[r2SCAN-D4/SMD//B3LYP-D4] hydrolytic cleavage of the yttrium–oxygen bond of the Y2O3 model compound YCl2(H2O)-OY(OH)2(H2O) by H2O in an aqueous medium, pure-water hydrolysis, 3 explicit water molecules added (remark: this method missed its lab check; the metal has fewer neighbors than in many solids, so may react far more easily than its film; the metal may hold too few waters; ωB97M-V's barriers on metals are below measured ones; forms with a further bridge, which can be much lower, were left out): largest free energy barrier at 25 °C measured from the reactants or any preceding minimum = 49.2 kJ mol⁻¹, log10 of the per-bond transition state theory rate in s⁻¹ at 25 °C in pure H2O = 4.2
[r2SCAN+rVV10] clean GaAs(001)-c(4×4)β, strained by +3.0% in its plane, neutral Zn atom on Ga's site, slab model with a 1.35 nm² lateral cell (remark: this method missed its lab check; a carrier lies partly on the slab's underside; may include the trapping of the dopant's carrier): segregation energy from the ninth to the third atomic layer (negative if favourable) = -0.35 eV, segregation energy, atomic layer 9 → atomic layer 5 (negative values favor segregation) = -0.10 eV, E_seg (atomic layer 9 → 7, negative = favorable) = -0.04 eV
[HSE06 on r2SCAN+rVV10 geometries] SnS-type Janus monolayer PbSnSe2 having Sn–Se atoms on the top face and Pb–Se atoms on the bottom face, optimized from a polar starting geometry (remark: not checked against measurements): calculated Eg = 1.57 eV
[HSE06-D3(BJ)//r2SCAN+rVV10] HfF4(100), ligand transfer F* + GaCl3 → Cl* + GaFCl2, which hands Cl to a top Hf atom (originally bonded to 6 F), 1.52 nm² cell (remark: r2SCAN+rVV10 missed its lab check on barriers; a higher saddle may lie on the way): activation energy from the adsorbed state = 0.49 eV, apparent activation barrier relative to the separated reactants = -0.77 eV, reverse reaction barrier with the products still adsorbed = 0.12 eV, maximum energy climb along the path through desorption, from any state to a later one = 1.83 eV
[r2SCAN with HSE06 band edges + a hydrogenic model with r2SCAN's band mass] MgZnO2 (No. 26), bismuth substitutional on zinc (BiZn), alloy with an ordered atomic arrangement (remark: spin-orbit coupling matters here, and is left out; the host's gap may be too narrow): ε(+1/0) − Ev = 3.78 eV, Ec − ε(+1/0) = 0.08 eV
[r2SCAN on r2SCAN+rVV10 geometries] clean Al(111), surface Al atom (bonded to 6 Al, and to F of the adsorbate; 0.4 Å above the adsorbate-free surface's top heavy atom; one of 2 alike) beside reacted XeF2 (split into Xe (with no bond to the surface) and 2 × F (on Al)), areal coverage of 0.91 per square nanometer (remark: other products may be lower): Bader effective charge of aluminum in the ground state = 1.03 e, Bader atomic charge q(Al) in the core-hole final state, hole charge counted = -0.14 e
[r2SCAN ΔSCF on r2SCAN+rVV10 geometries] hydroxyl-terminated α-Al2O3(0001) at a bridging OH coverage of 15.3 nm⁻², C atom (bonded to 3 H and C; one of 5 alike) of intact adsorbed Nb(OEt)5, areal coverage of 0.73 per square nanometer (remark: its lab check passed, but had no case like this): C 1s binding energy (referenced to the vacuum level of the adsorbate-free surface, calibrated to one measured line) = 289.30 eV
[r2SCAN + transition-state theory] interstitial H in amorphous In-Ga-Mg oxide (In:Ga:Mg = 1:1:1), 154-atom sample no. 4 (remark: a learned potential made the glass; the activation energy is too high, to judge by measurements on In-Ga-Zn oxides): lg(D / cm² s⁻¹) at 100 °C, Fermi level at EC, with trapping at charge -1 = -19.6, lg(D / cm² s⁻¹) at 200 °C, Fermi level at EC, with trapping at charge -1 = -15.6, lg(D / cm² s⁻¹) at 300 °C, Fermi level at EC, with trapping at charge -1 = -13.0, lg(D / cm² s⁻¹) at 400 °C, Fermi level at EC, with trapping at charge -1 = -11.1